{"compound": "SiH3(NMe2) adsorbed on bare Co(0001)", "system": "coverage 1.19 per nm², reacted: split into SiC2H8N (on Co) and H (on Co), 1 Si-H bond opened", "method": "r2SCAN+rVV10", "remark": "this method missed its lab check; other products may be lower", "ΔE_ads, reactive, from the gas phase (exothermic < 0) [eV]": -2.78}
{"compound": "Mo", "space_group": "Im-3m", "system": "in shear on (110) along [001], other stresses relaxed", "method": "RPBE", "remark": "not checked against measurements", "shear strain (engineering) at peak stress [%]": 31.5}
{"compound": "non-crystalline In–Ga–Zn oxide with [In]:[Ga]:[Zn] = 1:1:2", "system": "In atom (neighbours O at 2.11, 2.16, 2.20, 2.25, 2.25 and 2.26 Å; nearest metal Zn at 3.03 Å; 4.66 Å from the defect) at an O vacancy (charge +1; the missing O was bonded to 1 In, 1 Ga and 2 Zn; nearest metals Ga at 1.7 Å, Zn at 2.2 Å, In at 2.4 Å, Zn at 2.9 Å and Ga at 3.2 Å)", "method": "HSE06 on r2SCAN geometries", "remark": "not checked against measurements; a learned potential made the glass; this method's Ga and In couplings were 30 to 70% too small in two measured radicals; the isotropic part lacks core polarization; this form is never the stable one in HSE06", "¹¹⁵In isotropic hyperfine coupling constant [MHz]": 44.7, "¹¹⁵In hyperfine interaction along the principal axis of weakest coupling [MHz]": 41.1, "intermediate-magnitude principal value of the ¹¹⁵In hyperfine tensor [MHz]": 41.3, "largest-magnitude principal value of the ¹¹⁵In hyperfine tensor [MHz]": 51.7}
{"compound": "gaseous NbF2Cl3", "system": "name: trichlorodifluoroniobium", "method": "ωB97M-V//ωB97X-D3(BJ)", "remark": "not checked against measurements", "ionisation energy (vertical) [eV]": 12.37, "adiabatic ionisation energy [eV]": 10.67, "EA_v [eV]": 2.10, "adiabatic electron affinity (AEA) [eV]": 3.23, "vertical detachment energy of the anion [eV]": 3.65}
{"compound": "rhodium aluminide", "space_group": "No. 221", "system": "Rh–vacancy pair on the Al sublattice", "method": "DFT-r2SCAN", "remark": "not checked against measurements", "association energy (Al vacancy and Rh on Al's site, energy released on pairing) [eV]": -0.20}
{"compound": "hydrogen-covered silicon (110) surface", "system": "reaction H(g) + H* → H2(g) (abstraction by a radical) at a surface Si atom, 1.25 nm² cell", "method": "rev-vdW-DF2//r2SCAN+rVV10", "remark": "not checked against measurements", "E(separated products) − E(separated reactants) [eV]": -1.29, "reaction energy from separated reactants to adsorbed products, before desorption [eV]": -1.34, "E_des of the gaseous product [eV]": 0.05}
{"compound": "non-crystalline In–Ga–Zn oxide with [In]:[Ga]:[Zn] = 4:1:1", "system": "In atom (neighbours O at 2.08, 2.11, 2.17, 2.23, 2.39 and 2.54 Å; nearest metal In at 3.22 Å; 6.06 Å from the defect) at an O vacancy (charge +1; the missing O was bonded to 3 In and 2 Zn; nearest metals In at 2.4 Å, Zn at 2.4 Å, In at 2.5 Å, Zn at 2.5 Å and In at 2.6 Å)", "method": "DFT-r2SCAN", "remark": "a learned potential made the glass; it may ionize in a larger cell; this form is never the stable one in HSE06", "site-projected s spin magnetisation (PAW sphere) [electrons]": 0.004, "p-electron spin moment of the atom within its PAW sphere [electrons]": 0.001, "l = 2 spin population in the atom's PAW augmentation sphere [electrons]": 0.001}
{"compound": "NH2 on bare beta-Mo2N(001)", "system": "coverage 0.69 per nm², intact", "method": "r2SCAN+rVV10", "remark": "the surface is metastable, as it has a lower form", "E_def(surface) [eV]": 0.34, "adsorbate distortion energy [eV]": 0.03, "ΔE_int of the deformed adsorbate and slab [eV]": -3.86, "adsorption energy contribution from nonlocal vdW correlation [eV]": -0.17, "zero-point vibrational energy difference upon adsorption [eV]": 0.20, "harmonic wavenumber of the highest-frequency adsorbate mode [cm-1]": 3541}
{"compound": "freestanding HfO2 membrane with (111) faces and 8 cation layers, derived from the polar oIII polymorph (Pca2_1)", "system": "polar axis c, with 4 H2O taken up on each face and 1 × (H⁺ taken off on the positive face and H⁺ added on the negative face) per 45 Å² cell", "method": "r2SCAN+rVV10", "remark": "not checked against measurements", "cation layer 1–2 spacing change vs. bulk (layer 1 at the positive polar face) [%]": 0.1, "cation layer 2–3 spacing change vs. bulk (layer 1 at the positive polar face) [%]": 0.0, "cation layer 3–4 spacing change vs. bulk (layer 1 at the positive polar face) [%]": 0.0, "cation layer 4–5 spacing change vs. bulk (layer 1 at the positive polar face) [%]": 0.0, "cation layer 5–6 spacing change vs. bulk (layer 1 at the positive polar face) [%]": 0.0, "cation layer 6–7 spacing change vs. bulk (layer 1 at the positive polar face) [%]": 0.0}
{"compound": "amorphous In-Ga-Zn oxide (In:Ga:Zn = 3:1:2)", "system": "O atom (bonded to 2 In and 2 Zn; 3.32 Å from the defect) at an O vacancy holding one H (charge +1; as H on metal; the missing O was bonded to 3 In and 1 Ga; nearest metals In at 2.0 Å, In at 2.2 Å, In at 2.3 Å, Ga at 2.8 Å and Zn at 3.2 Å)", "method": "LAK on r2SCAN geometries", "remark": "such values missed their lab check; a learned potential made the glass; the sign means little, as η is near 1", "¹⁷O QCC (C_Q) [MHz]": 2.43}
{"compound": "third transition state in the aqueous cleavage of the Sn-O bond of Sn(OH)3-OZn(OH)(H2O)2 (a cluster model of an oxide of In, Ga, Zn or Sn, such as IGZO or ITO) by H3PO4", "system": "3 further explicit waters, etchant at 1 mol/L, a path on which the metal first binds the new group; at this point: Sn-O breaks", "method": "ωB97M-V/SMD//B3LYP-D4", "Sn-O WBO (bond to leaving group)": 0.05, "IAO atomic charge at the Sn centre [e]": 1.96, "charge of the departing O atom in the intrinsic atomic orbital basis [e]": -0.86}
{"compound": "a-InGaZnO4", "system": "In atom (bonded to 5 O; to 6 O without the defect; 2.34 Å from the defect) at an O vacancy (charge 0; the missing O was bonded to 1 In, 1 Ga and 2 Zn; nearest metals Ga at 1.5 Å, Zn at 1.7 Å, In at 2.3 Å, Zn at 2.6 Å and Zn at 3.3 Å)", "method": "DFT-r2SCAN", "remark": "not checked against measurements; a learned potential made the glass; with the core hole its sign may differ", "initial-state In 1s core-level binding energy shift relative to the In average in the defect-free film [eV]": 0.16, "defect-induced initial-state shift in the In 1s binding energy of the same atom [eV]": 0.37}
{"compound": "a single Rh adatom on bare CoSi2(111), ending in a Si-Co-Si trilayer", "method": "transition-state theory on rev-vdW-DF2 with r2SCAN+rVV10's prefactor", "remark": "the same calculation in r2SCAN+rVV10 missed its lab check on barriers", "single-path hopping rate in the most favourable direction at 25 °C [s⁻¹]": 6.9e-18, "single-path hopping rate in the most favourable direction at 100 °C [s⁻¹]": 7.4e-12, "single-path hopping rate in the most favourable direction at 250 °C [s⁻¹]": 5.5e-05, "single-path hopping rate in the most favourable direction at 400 °C [s⁻¹]": 0.35}
{"compound": "alpha-quartz silicon dioxide", "space_group": "No. 154", "system": "complex of P substituting for Si and Mg substituting for Si, charge 0, spin 1/2, about C1 symmetry, nucleus: O with 1 Si at 1.65 Å and 1 Mg at 1.99 Å, with the most spin", "method": "DFT-HSE06", "remark": "HSE06, which gave the structure, may spread the hole too far", "atomic p spin population ρ_p (PAW sphere) [electrons]": 0.612}
{"compound": "hydroxylated m-ZrO2(-111) with 4.5 bridging OH groups per nm²", "system": "reaction O-H* + MoO2Cl2 → O-MoO2Cl* + HCl (first ligand exchange), 1.33 nm² cell", "method": "ωB97M-V//r2SCAN+rVV10", "remark": "not checked against measurements", "binding energy before reaction (negative if bound) [eV]": -2.72, "E(separated products) − E(separated reactants) [eV]": -1.94, "reaction energy from separated reactants to adsorbed products, before desorption [eV]": -2.28, "E_des of the gaseous product [eV]": 0.34}
{"compound": "4H-silicon carbide", "system": "In substituting for Si, 4H polytype, charge 0, spin 1/2, on the hexagonal site of Si, about C1 symmetry, nucleus: Si with 4 C at 1.86 to 1.90 Å, 1.86 Å from the atom with the most spin", "method": "r2SCAN on HSE06 geometries", "atomic spin population (Voronoi partitioning) [electrons]": 0.007}
{"compound": "substitutional N on the O site in amorphous In-Zn-O (In:Zn = 5:1)", "system": "at an O site originally bonded to In at 2.08 Å, In at 2.13 Å, In at 2.17 Å, In at 2.27 Å", "method": "HSE06 (relaxed in HSE06)", "remark": "a learned potential made the glass; not checked against measurements, and a related check on crystals missed; the RPA puts such levels lower in energy; one site in one model", "E_c − ε(+/−) [eV]": 0.60}
{"compound": "NH3* dissociation to NH2* and H* on the Ir(111) surface with 1.2 preadsorbed EtCp ligands per nm²", "system": "1.61 nm² cell", "method": "harmonic transition-state theory on optB88-vdW//rev-vdW-DF2", "remark": "the same calculation in rev-vdW-DF2 missed its lab check on clean surfaces' barriers", "log10 of the forward rate constant in s⁻¹ at 200 °C": 1.9, "log10 of the forward rate constant in s⁻¹ at 300 °C": 3.7, "log10 of the forward rate constant in s⁻¹ at 400 °C": 5.1, "log10(k_rev/s⁻¹) at 300 °C, per site at unit coverages": 7.5}
{"compound": "hydrogenated amorphous silicon nitride (SiN:H) with 20% H (modelled as Si44N62H26)", "system": "reaction Si-N + HBr → Si-Br + H-N of one molecule with one Si-N bond, at one 1.79 Å bond picked for a low product and as typical, with the attacked Si bonded to 1 H and 3 N, and the leaving N to 1 H and 2 Si at angles of 109° and 136° to the bond", "method": "r2SCAN+rVV10", "remark": "this method missed its lab check on reaction energies; the glass is a bond-switching model; the molecule falls apart with no barrier; includes a lasting rearrangement of the glass", "net reaction energy E_rxn (reference: molecule in vacuum and empty glass matrix, negative values favorable) [eV]": -1.27}
{"compound": "disilicon dinitride oxide", "space_group": "No. 36", "system": "complex of H at an interstitial site and P substituting for Si, charge +1, spin 1/2, about C1 symmetry, nucleus: P with 1 O at 1.55 Å and 3 N at 1.64 Å, part of the defect, 3.09 Å from the atom with the most spin", "method": "r2SCAN on HSE06 geometries", "remark": "this charge is never the stable one; the isotropic part lacks core polarization", "³¹P isotropic hyperfine interaction a_iso [MHz]": 0.14, "b(³¹P) (A∥ = a + 2b) [MHz]": 1.26}
{"compound": "clean Ru(0001)", "system": "TiCl4 adsorbed on a full inhibitor layer of acetic acid (bound by AcOH → C2H3O2* + ½ H2; 7.6 per nm²), 1.57 nm² cell, gas at 10 Pa", "method": "transition-state theory on r2SCAN+rVV10", "remark": "not checked against measurements; the adsorbed precursor is ionized, so this holds only at about one per cell; with estimated vibrations", "log10 of the equilibrium fractional coverage by the intact molecule at 250 °C, ignoring reactions": -6.2}
{"compound": "ligand exchange between TaF5 and SiH3N(CH3)2 to give Ta(N(CH3)2)F4 and SiH3F in the gas phase", "method": "CCSD(T)//ωB97X-D3(BJ)", "remark": "not checked against measurements", "ΔH_rxn at 298 K [kJ/mol]": -38.4}
{"compound": "P42/nmc tetragonal HfO2, Ba on 3.12% of cation sites, compensating O vacancies on 1.56% of O sites", "system": "clamped to the polar phase's (111) plane at -2% biaxial strain, in its own lowest orientation, one quasi-random Hf31BaO63 cell", "method": "HSE06 on r2SCAN+rVV10 geometries", "remark": "the same calculation in r2SCAN+rVV10 missed its lab check; the tetragonal cell is distorted, and is tetragonal only on average", "total energy difference with respect to the Pca2_1 ferroelectric film [meV per formula unit]": 21.2}
{"compound": "beta-silicon nitride", "space_group": "No. 176", "system": "K at an interstitial site", "method": "DD-RSH-CAM", "nearest-neighbor K-N distance (charge state +1) [Å]": 2.49}